Computed values

## H-covered (0001) surface of In0.25Ga0.75N, reaction H* + H* → H2(g) (recombinative desorption) at two neighbouring top atoms (Ga-H and Ga-H), θ_H = 0.75 ML, cell area 1.11 nm²
r2SCAN+rVV10 results
remark: not checked against measurements; one random arrangement of the alloy
reaction energy to the separated products: 2.27 eV
energy change of reaction up to the adsorbed products: 2.07 eV
desorption energy of the volatile product: 0.20 eV

## α-Al2O3 [R-3c], point defect Ca_Al, charge +1, spin 1, about C1 symmetry, nucleus: Al with 6 O at 1.80 to 2.16 Å, 2.16 Å from the atom with the most spin
r2SCAN on HSE06 geometries results
remark: the isotropic part lacks core polarization
a_iso(²⁷Al): -9.15 MHz
²⁷Al anisotropic hyperfine constant b (A∥ = a + 2b): 0.18 MHz

## α-cristobalite SiO2(101) with 4.9 single silanols per nm², reaction O-Fe(iPr-amd)* + HCOOH → O-Fe(O2CH)* + HiPr-amd (co-reactant's ligand exchange; following O-H* + Fe(iPr-amd)2 → O-Fe(iPr-amd)* + HiPr-amd; the grafted Fe is bonded to one O and one OH of the surface; iPr-amd = N,N'-diisopropylacetamidinato), 1.63 nm² cell
r2SCAN+rVV10 results
remark: this method missed its lab check on barriers; a lower path may exist
Ea from the adsorbed state: 0.12 eV
transition-state energy relative to the separated reactants: -0.64 eV
ΔE‡_rev (adsorbed products): 0.58 eV
overall reaction barrier, maximum energy rise from any state to a subsequent state, including product desorption: 1.29 eV

## amorphous indium gallium oxide with an atomic In:Ga ratio of 1:5, In atom (bonded to 6 O at 2.10 to 2.43 Å), pristine, quenched model 7
LAK on r2SCAN geometries results
remark: such values missed their lab check, which had only other elements; a learned potential made the glass
C_Q(¹¹⁵In): 210 MHz

## HfZrO4 [Pc], point defect Co_Hf, polar orthorhombic phase, Hf and Zr in alternate (001) planes, charge +1, spin 1, about C1 symmetry, nucleus: O with 1 Co at 1.85 Å and 2 Zr at 2.09 to 2.21 Å, 1.85 Å from the atom with the most spin
DFT-HSE06 results
remark: a lower, rearranged state exists; the ground state is unsure
p-projected spin magnetization within the atom's PAW sphere: -0.006 electrons

## a-HfO2-coated a-InGaZn4O7, O atom (bonded to 1 Ga at 1.86 Å, 2 Zn at 1.99 to 2.11 Å and 1 Hf at 2.31 Å; 2.9 Å from the defect's centre; 0.8 Å into the amorphous InGaZn4O7 from the interface) at an O vacancy with 2 N in place of 2 O beside it (charge +2; 0.8 Å into the amorphous InGaZn4O7 from the interface) in a stack
r2SCAN ΔSCF on HSE06 geometries results
remark: atoms' shifts narrowly missed their lab check; one small model of the interface; includes a wider rearrangement of the stack; atoms move off their sites
O 1s core-electron binding energy shift (ΔCEBE), zeroed at the interior average of the amorphous InGaZn4O7 film without the defect: 0.14 eV

## Ni2Si [Pnma], interstitial He, most stable site, He next to 2 Ni, host Ni displaced off the lattice sites, He taken from He gas
PBEsol on rescaled r2SCAN geometries results
remark: not checked against measurements
solution energy without ZPE correction: 4.72 eV
heat of solution with the ZPE correction calculated in r2SCAN: 4.84 eV

## monoclinic Ga2O3, nearest-neighbor Be_Ga–Si_Ga pair, net charge +1, spin state S = 1/2, lattice sites: Ga (4 × O, d_avg = 1.84 Å) and Ga (4 × O, d_avg = 1.84 Å), symmetry ~Cs
DD-PBE0 on HSE06 geometries results
total spin population on the Be atoms: -0.01 electrons
total spin population on the Ga atoms: -0.01 electrons
total spin population on the O atoms: 1.02 electrons
total spin population on the Si atoms: 0.00 electrons